Computed values

1. VMoO5(OH) in P1: HSE06 calculated band gap 3.52 eV